Crystal; Symmetry; Theory; ΔHf [eV atom⁻¹]
orthorhombic HfGe; Cmcm; DFT-r2SCAN; -0.67
V3GaN; Cmcm; DFT-r2SCAN; -0.78
monoclinic MnTaO4; P2/c; DFT-r2SCAN; -2.67
tetragonal HgBeS2; I-42d; r2SCAN+rVV10; -0.70
orthorhombic Sc3BO6; Pnma; DFT-r2SCAN; -3.53
monoclinic Na2SrSn4; C2/c; DFT-r2SCAN; -0.41
cubic platinum; Im-3; DFT-r2SCAN; 0.13
hexagonal LaPdSiH; P-6m2; DFT-r2SCAN; -0.74
monoclinic Mo3Al2GeSi3; C2; r2SCAN+rVV10; -0.38
orthorhombic La3AsO7; Cmcm; DFT-HSE06; -2.86
YHfRh; P4/nmm; r2SCAN+rVV10; -0.61
Al2CS; I-42d; DFT-r2SCAN; -0.72
Na5AsS4Br2; Amm2; r2SCAN+rVV10; -1.18
monoclinic InGa3O6; Cm; DFT-HSE06; -1.79
cubic Ca4TeS3; Pm-3m; DFT-HSE06; -2.11
monoclinic Sc3SbSe2; C2/c; DFT-r2SCAN; -1.56